Relaxed structures from a DFT study of these cases:
- interstitial Ar in HfN (Fm-3m); Ar takes a site of N and pushes that atom out
- a neutral Hf vacancy in HfN (Fm-3m)
- Ar trapped at a vacancy of Hf in HfN (Fm-3m)
- a neutral N vacancy in HfN (Fm-3m)
- Ar trapped at a vacancy of N in HfN (Fm-3m)
- Ar migration by the interstitial mechanism in HfN (Fm-3m); at rest Ar takes a site of N and pushes that atom out

They can include metastable forms, forms that only their symmetry keeps from distorting, and reference structures, such as a clean host or a free molecule. Many lattices were held, and may come from another functional. Learned potentials proposed many of the starting structures, and made any amorphous part.

A supercell (1 Ar, 64 Hf and 64 N atoms), relaxed in r2SCAN:
129
Lattice="0 9.0231 9.0231 9.0231 0 9.0231 9.0231 9.0231 0" pbc="T T T"
N 4.534 4.486 2.251
Hf 6.785 4.532 2.254
Hf 4.524 6.769 2.258
N 6.762 6.773 2.253
Hf 9.001 6.75 2.261
Hf 6.761 9.011 2.262
N 9.049 9.001 2.256
Ar 1.906 2.602 2.602
N 4.532 2.251 4.485
Hf 6.784 2.254 4.533
Hf 0.003 4.501 4.502
N 2.255 4.51 4.511
Hf 4.489 4.511 4.511
N 6.769 4.514 4.515
Hf 9.025 4.512 4.513
Hf 11.281 6.75 4.532
Hf 2.262 6.78 4.52
N 4.52 6.779 4.52
Hf 6.77 6.767 4.522
N 9.02 6.772 4.513
N 6.757 9.007 4.518
Hf 9.019 9.05 4.512
N 11.279 9.005 4.485
Hf 13.537 9.019 4.543
Hf 6.748 11.266 4.519
N 9.028 11.282 4.515
Hf 11.336 11.228 4.875
Hf 4.524 2.258 6.769
N 6.762 2.252 6.773
Hf 9.001 2.261 6.751
Hf 2.261 4.52 6.781
N 4.52 4.519 6.78
Hf 6.77 4.522 6.768
N 9.02 4.512 6.773
Hf 11.281 4.532 6.751
N 2.25 6.759 6.76
Hf 4.521 6.773 6.773
N 6.764 6.769 6.77
Hf 9.013 6.762 6.763
N 11.28 6.77 6.771
N 4.514 9.019 6.791
Hf 6.76 9.021 6.772
N 9.015 9.012 6.777
Hf 11.278 9.011 6.779
N 13.546 9.016 6.796
N 6.778 11.285 6.758
Hf 9.017 11.27 6.788
N 9.031 13.527 6.768
N 11.282 11.277 6.943
N 4.69 11.437 8.846
N 2.091 8.85 8.851
Hf 6.76 2.26 9.011
N 9.049 2.255 9.003
N 6.758 4.517 9.008
N 11.278 4.486 9.006
Hf 13.537 4.542 9.019
N 4.513 6.791 9.02
Hf 6.759 6.772 9.021
N 9.015 6.776 9.013
Hf 11.279 6.779 9.011
N 13.546 6.795 9.017
N 6.736 9.023 9.024
Hf 9.034 9.027 9.028
N 11.287 9.037 9.038
Hf 13.531 9.026 9.027
N 15.758 9.015 9.016
Hf 18.009 9.025 9.025
Hf 6.816 11.274 8.998
N 9.032 11.28 9.044
Hf 11.256 11.294 9.036
N 13.519 11.273 9.034
N 6.783 13.545 9.018
Hf 9.029 13.525 9.023
N 11.284 13.528 9.044
Hf 13.539 13.518 9.029
N 9.016 15.774 9.018
Hf 11.287 15.751 9.001
Hf 9.018 4.511 9.051
Hf 4.436 9.099 9.1
N 3.24 10.303 10.304
Hf 11.337 4.875 11.229
Hf 17.68 11.221 11.222
Hf 6.748 4.519 11.267
N 9.028 4.514 11.283
N 6.778 6.757 11.286
Hf 9.017 6.787 11.271
N 11.281 6.942 11.277
Hf 6.816 8.997 11.275
N 9.032 9.044 11.281
Hf 11.256 9.036 11.295
N 13.519 9.033 11.274
Hf 4.7 11.284 11.284
N 6.821 11.273 11.274
Hf 9.02 11.295 11.295
N 11.278 11.282 11.283
Hf 13.524 11.3 11.301
N 15.615 11.276 11.276
N 9.024 13.536 11.277
Hf 11.264 13.531 11.296
N 13.512 13.528 11.275
N 11.281 15.731 11.278
Hf 13.556 15.744 11.273
Hf 11.278 17.861 11.273
N 4.69 8.845 11.437
N 9.031 6.767 13.528
N 6.783 9.017 13.546
Hf 9.029 9.022 13.526
N 11.284 9.044 13.529
Hf 13.539 9.028 13.518
N 9.024 11.276 13.537
Hf 11.264 11.296 13.531
N 13.513 11.274 13.529
N 11.275 13.535 13.536
Hf 13.536 13.524 13.525
N 15.792 13.527 13.528
N 13.54 15.778 13.543
Hf 15.8 15.783 13.545
N 11.28 11.277 15.732
Hf 13.556 11.272 15.744
N 9.016 9.018 15.775
Hf 11.288 9 15.751
N 13.541 13.542 15.778
Hf 15.8 13.544 15.783
Hf 13.548 15.795 15.796
N 15.788 15.791 15.791
Hf 18.029 15.781 15.781
Hf 15.786 18.032 15.793
Hf 11.278 11.272 17.862
Hf 15.786 15.793 18.033

A supercell (1 Ar, 63 Hf and 64 N atoms), relaxed in r2SCAN:
128
Lattice="0 9.0231 9.0231 9.0231 0 9.0231 9.0231 9.0231 0" pbc="T T T"
Hf 4.51 4.511 -0.002
Hf 6.797 6.797 -0.001
Hf 9.022 6.797 2.223
Hf 6.797 9.022 2.223
N 2.254 2.254 2.253
N 4.511 4.511 2.251
N 6.764 6.764 2.255
N 9.023 9.023 2.495
Hf 4.51 -0.001 4.51
N 4.511 2.252 4.511
Hf -0.001 4.511 4.51
N 2.252 4.511 4.511
Hf 4.511 4.511 4.51
N 6.77 4.511 4.51
Hf 9.022 4.511 4.51
N 4.511 6.771 4.51
Hf 6.772 6.772 4.51
N 9.021 6.766 4.5
Hf 11.272 6.771 4.512
Hf 4.51 9.022 4.51
N 6.766 9.021 4.5
N 11.278 9.022 4.499
Hf 6.771 11.272 4.512
N 9.021 11.278 4.498
Hf 11.272 11.273 4.51
Hf 9.024 9.024 4.603
Hf 6.797 -0.001 6.796
Hf 9.022 2.225 6.796
N 6.764 2.255 6.764
N 4.51 4.511 6.77
Hf 6.772 4.51 6.772
N 9.021 4.501 6.766
Hf 11.272 4.513 6.77
N 2.255 6.765 6.764
Hf 4.51 6.772 6.772
N 6.766 6.767 6.766
Hf 9.025 6.764 6.763
N 11.281 6.766 6.765
Hf 13.533 6.771 6.771
Hf 2.224 9.022 6.796
N 4.501 9.021 6.766
Hf 6.764 9.025 6.763
N 9.021 9.022 6.814
Hf 11.28 9.022 6.763
N 13.545 9.022 6.765
Hf 4.513 11.272 6.77
N 6.766 11.282 6.765
Hf 9.022 11.28 6.763
N 11.278 11.278 6.762
Hf 13.531 11.273 6.772
Hf 6.771 13.533 6.771
N 9.022 13.545 6.765
Hf 11.273 13.531 6.772
Hf 6.797 2.224 9.021
Hf 11.247 2.224 9.021
N 9.022 2.497 9.022
Hf 4.51 4.511 9.021
N 6.766 4.501 9.021
N 11.278 4.499 9.021
Hf 9.024 4.604 9.024
Hf 2.224 6.797 9.022
N 4.501 6.766 9.021
Hf 6.764 6.764 9.025
N 9.021 6.816 9.021
Hf 11.28 6.764 9.021
N 13.545 6.766 9.022
N 2.498 9.023 9.023
Hf 4.604 9.024 9.023
N 6.815 9.022 9.021
Hf 9.022 9.022 9.021
N 11.229 9.023 9.022
Hf 13.441 9.02 9.019
N 15.549 9.021 9.021
N 9.022 11.229 9.022
N 4.499 11.278 9.021
Hf 6.764 11.28 9.021
Hf 11.28 11.28 9.018
N 13.543 11.278 9.022
Hf 9.02 13.441 9.02
N 6.765 13.545 9.022
N 11.277 13.543 9.022
N 9.021 15.549 9.021
Hf 9.021 2.224 11.246
Hf 2.224 9.022 11.246
N 9.022 9.023 11.228
Hf 6.771 4.513 11.271
N 9.021 4.499 11.278
Hf 11.272 4.511 11.272
Hf 4.513 6.771 11.271
N 6.766 6.766 11.281
Hf 9.022 6.764 11.28
N 11.278 6.762 11.277
Hf 13.531 6.772 11.272
N 4.499 9.022 11.278
Hf 6.764 9.022 11.28
Hf 11.28 9.018 11.279
N 13.543 9.023 11.277
Hf 4.511 11.273 11.272
N 6.762 11.278 11.277
Hf 9.018 11.28 11.279
N 11.277 11.277 11.277
Hf 13.534 11.272 11.271
N 15.789 11.279 11.279
Hf 6.772 13.531 11.272
N 9.023 13.543 11.277
Hf 11.272 13.534 11.271
N 13.533 13.533 11.273
N 11.279 15.789 11.279
Hf 9.02 9.02 13.44
Hf 6.771 6.771 13.532
N 9.022 6.766 13.544
Hf 11.273 6.772 13.53
N 6.765 9.022 13.544
N 11.277 9.023 13.543
Hf 6.772 11.273 13.53
N 9.023 11.278 13.543
Hf 11.271 11.272 13.533
N 13.533 11.274 13.533
N 11.273 13.533 13.533
Hf 13.533 13.533 13.533
N 15.792 13.533 13.532
N 13.533 15.792 13.532
N 9.021 9.021 15.547
Hf 9.022 6.798 15.82
N 11.279 11.279 15.789
N 13.533 13.533 15.791
N 15.79 15.79 15.789
Ar 9.026 9.025 18.043

A supercell (1 Ar, 64 Hf and 63 N atoms), relaxed in r2SCAN:
128
Lattice="0 9.0231 9.0231 9.0231 0 9.0231 9.0231 9.0231 0" pbc="T T T"
Hf 0.007 0.008 0.011
Hf 4.504 4.506 0.009
Ar 2.255 2.254 2.266
N 4.504 4.507 2.256
Hf 6.764 4.528 2.256
Hf 4.526 6.767 2.256
N 6.766 6.768 2.258
Hf 9.006 6.769 2.261
Hf 6.766 9.008 2.26
N 9.027 9.03 2.261
Hf 4.503 0.007 4.507
N 4.503 2.254 4.507
Hf 6.764 2.254 4.53
Hf 0.005 4.505 4.508
N 2.252 4.507 4.506
Hf 4.502 4.503 4.506
N 6.774 4.516 4.518
Hf 2.252 6.767 4.53
N 4.513 6.776 4.517
Hf 6.767 6.77 4.523
N 9.015 6.765 4.518
Hf 11.274 6.758 4.531
N 6.762 9.018 4.517
Hf 9.028 9.03 4.508
N 11.277 9.034 4.503
Hf 6.756 11.277 4.531
N 9.031 11.279 4.503
Hf 11.285 11.288 4.801
Hf 4.525 2.254 6.769
N 6.765 2.256 6.77
Hf 9.005 2.259 6.771
Hf 2.252 4.527 6.768
N 4.513 4.516 6.779
Hf 6.767 4.521 6.771
N 9.015 4.516 6.766
Hf 11.274 4.53 6.761
N 2.253 6.767 6.77
Hf 4.519 6.77 6.771
N 6.766 6.769 6.771
Hf 9.014 6.764 6.766
N 11.277 6.769 6.769
Hf 13.54 6.772 6.773
Hf 2.256 9.007 6.771
N 4.513 9.018 6.767
Hf 6.762 9.017 6.766
N 9.017 9.02 6.773
Hf 11.28 9.007 6.779
N 13.538 9.02 6.773
Hf 4.527 11.277 6.76
N 6.766 11.28 6.77
Hf 9.004 11.282 6.779
Hf 6.769 13.542 6.773
N 9.018 13.541 6.773
N 11.276 11.278 6.877
Hf 6.767 2.259 9.009
N 9.027 2.258 9.03
N 6.762 4.516 9.02
Hf 9.027 4.506 9.032
N 11.277 4.503 9.034
Hf 2.256 6.769 9.01
N 4.513 6.764 9.02
Hf 6.762 6.764 9.018
N 9.018 6.771 9.022
Hf 11.28 6.777 9.008
N 13.538 6.772 9.022
N 2.256 9.03 9.03
Hf 4.503 9.03 9.033
N 6.768 9.02 9.022
Hf 9.026 9.029 9.03
N 11.278 9.03 9.032
Hf 13.527 9.025 9.027
N 15.78 9.02 9.022
N 4.501 11.279 9.034
Hf 6.775 11.282 9.008
N 9.028 11.281 9.032
Hf 11.274 11.276 9.011
N 13.528 11.28 9.03
N 6.769 13.541 9.022
Hf 9.023 13.53 9.027
N 11.277 13.531 9.03
Hf 13.531 13.534 9.031
N 9.017 15.782 9.022
Hf 6.757 4.529 11.279
N 9.032 4.502 11.281
Hf 11.285 4.796 11.287
Hf 4.527 6.758 11.278
N 6.765 6.768 11.281
Hf 9.004 6.777 11.284
N 11.276 6.872 11.28
N 4.5 9.034 11.281
Hf 6.775 9.007 11.284
N 9.028 9.03 11.282
Hf 11.274 9.008 11.278
N 13.528 9.028 11.281
Hf 4.795 11.288 11.287
N 6.871 11.278 11.28
Hf 9.006 11.276 11.279
N 11.277 11.28 11.282
Hf 13.548 11.283 11.285
N 15.684 11.28 11.282
Hf 17.76 11.272 11.272
N 9.026 13.531 11.281
N 13.527 13.528 11.28
Hf 11.28 13.55 11.286
N 11.278 15.685 11.282
Hf 11.269 17.761 11.272
N 9.018 6.771 13.543
N 6.768 9.02 13.543
Hf 9.022 9.025 13.531
N 11.277 9.028 13.533
Hf 13.531 9.03 13.536
N 9.026 11.28 13.533
N 13.526 11.279 13.531
Hf 9.027 13.534 13.536
N 11.276 13.528 13.531
Hf 13.528 13.531 13.532
N 15.786 13.539 13.54
N 13.536 15.789 13.541
Hf 15.792 15.794 13.544
Hf 11.28 11.283 13.553
N 11.278 11.281 15.69
N 9.018 9.02 15.784
N 13.536 13.539 15.79
N 15.788 15.79 15.792
Hf 18.035 15.79 15.791
Hf 15.787 18.038 15.791
Hf 11.269 11.273 17.767
Hf 15.787 15.79 18.039
